Computed values

crystal; space group; case; theory; remark; result
amorphous In2O3; -; "O atom (bonded to 4 In; to 3 In without the defect; 3.41 Å from the defect) at interstitial H (charge +1; as a hydroxyl; nearest metals In at 2.6 Å, In at 2.8 Å, In at 2.9 Å, In at 3.2 Å and In at 3.3 Å)"; r2SCAN meta-GGA; "not checked against measurements; a learned potential made the glass; without the cell's charged background, about 0.2 eV higher per unit of positive charge; with the core hole its sign may differ"; "initial-state O 1s binding energy relative to the average for oxygen in the defect-free film 0.30 eV; O 1s BE shift (initial state only, same atom, defective minus pristine) 0.19 eV"
TlCu₂S₂; I4/mmm, no. 139; geometry optimized at the r²SCAN level; LAK + Boltzmann transport with a constant relaxation time; "the same calculation in r2SCAN missed its lab check on Hall coefficients for a constant mean free path; so anisotropic that a polycrystal's value can lie far from the mean"; "low-field Hall coefficient R_0 for H ∥ a at T = 295 K 2.08 ×10⁻¹⁰ m³/C; low-field ordinary R_H (295 K, H ∥ c) 2.43 ×10⁻¹⁰ m³/C; direction-averaged ordinary low-field Hall coefficient R_H at 295 K (negative for electrons) 2.20 ×10⁻¹⁰ m³/C"
gas-phase dissociative ionization e⁻ + AsH2(OMe) → AsH(OMe)⁺ + H + 2 e⁻; -; -; CCSD(T)//ωB97X-D3(BJ); not checked against measurements; reaction threshold energy from thermochemistry at 0 K 10.87 eV
transition state for diffusion of C into the Al-terminated θ-CuAl2(001) surface; -; C coverage 1.4 atoms/nm², between the most stable surface site and the most stable subsurface site up to 2.15 Å deep; rev-vdW-DF2; -; "lower frequency of the two C modes orthogonal to the reaction coordinate in a rigid host 393 cm⁻¹; C vibrational frequency (higher of two transverse modes, frozen lattice) 689 cm⁻¹"
gas-phase dissociative ionization e⁻ + SiMe3(iBu) → SiMe2(iBu) + CH3⁺ + 2 e⁻; -; -; PBE0-D3(BJ)//ωB97X-D3(BJ); not checked against measurements; reaction threshold energy from thermochemistry at 0 K 13.74 eV
Σ3 (55-1)/(117)[1-10] asymmetric tilt grain boundary in fluorite CoSi2; -; -; RPBE; "not checked against measurements; may include another fault beside the boundary; a lower structure may exist; may depend on the cell's size"; σ_GB (grain boundary energy) 0.999 J m-2
splitting of adsorbed SiCl₃N(CH₃)₂ into adsorbed SiCl₂N(CH₃)₂ and one chlorine adatom on the silicon-terminated (210) face of TiSi (axis lengths b < c < a); -; -; rev-vdW-DF2; -; "length of the breaking Si-Cl bond in the transition state 2.11 Å; magnitude of the TS imaginary frequency with the slab atoms held fixed 56 cm⁻¹; net Bader charge of the adsorbate at the transition state -0.31 e; ΔE_ZPE‡ for the forward reaction 0.01 eV"
3C-silicon carbide; -; oxygen–vacancy complex (O(C)–V(Si)), 3C polytype, charge +1, spin 3/2, about C3v symmetry, nucleus: Si with 4 C at 1.84 to 1.89 Å, 1.84 Å from the atom with the most spin, mean of 6 alike; PBEsol on HSE06 geometries; "a state with opposed spins is lower; not HSE06's ground state; the isotropic part lacks core polarization"; "²⁹Si Fermi contact term 8.31 MHz; ²⁹Si anisotropic HFCC A_aniso (A∥ = A_iso + 2A_aniso) 0.10 MHz"
reaction Ru(Me-amd)2(CO)2* + O* → Ru(Me-amd)(CO)2* + CH3NC(CH3)(O)NCH3* on Ru(0001); -; Me-amd: N,N'-dimethylacetamidinate; optB88-vdW//rev-vdW-DF2; "the same calculation in rev-vdW-DF2 missed its lab check; only an estimate, as no saddle converged"; activation energy relative to the separately adsorbed reactants 1.24 eV
anatase TiO₂ co-doped with 4 Ga and 4 Ta on Ti sites per 8 formula units; -; energetically most favorable arrangement found, stress-free (P2/c), referred to the ideal anatase cell with a ≤ b; DFT (PBEsol); the same calculation in PBEsol on the r2SCAN+rVV10 structure missed its lab check; "electronic dielectric constant along a 4.47; ε_∞ (E ∥ b) 4.47; optical permittivity ε_∞ along c 4.51"
hexagonal wurtzite Al₀.₆₇Sc₀.₃₃N with 8.33% anion-site P doping; -; fully relaxed, single Al₃₂Sc₁₆P₄N₄₄ SQS; r2SCAN+rVV10; not checked against measurements; "a 3.317 Å; lattice constant c 5.093 Å"
bare monoclinic HfO2(-111); -; "W atom (in F5W; bonded to 5 F, and to 2 O of the surface) of reacted WF6 (split into F5W (on Hf and O) and F (on Hf)), coverage 0.76 per nm²"; HSE06 ΔSCF on r2SCAN+rVV10 geometries; "its lab check passed, but had no case like this; its calibration, in a metal, may not carry over; other products may be lower; less sure, as electrons probably drifted into a level that the hole pulls down; functionals disagree widely; less sure for a transition metal in a compound"; W 4f7/2 XPS binding energy referred to the vacuum level of the surface before adsorption and calibrated to a single measured peak 42.46 eV